BEEF-vdW predicts that trigonal Al4P2AsSb(11-20) in P3m1 (10.0 Å thick film) (remark: doubtful: it includes the strain energy of another functional's geometry) has a surface formation energy of 0.62 J m-2.
r2SCAN meta-GGA predicts that hexagonal MgCu5 in P6/mmm has a lattice parameter a of 4.807 angstrom and a lattice parameter c of 4.068 angstrom.
DFT (PBEsol) gives a neutral vanadium antisite on the Pt site (site 5 of 5) in tetragonal TaVPt14 in P4/mmm (pure-element reservoirs, 32-atom supercell) (remark: doubtful) an E_f of -1.36 eV.
DFT (PBEsol) gives orthorhombic Ti2NbCo3(001) in Imma (5.9 Å thick film) a DOS near E_F (about ±0.2 eV) of 1.096 states/eV per atom.
DFT (PBEsol) gives a neutral Sc_Ga center (site 1 of 3) in orthorhombic Sc6InGa5 in Immm (pure-element reservoirs, 24-atom supercell) an E_f of 0.99 eV.
MACE-MPA-0 (machine-learned potential) gives tetragonal VTaNbC3 in I4mm an atomic volume of 10.7 Å³ per atom.
DFT-LDA predicts that orthorhombic SnSi4C(100) in Imm2 (5.4 Å thick film) has a work function φ of 5.01 eV.
HSE06 hybrid DFT gives IrNiRu2Cu2 in C2/m a calculated E_g of 0.00 eV.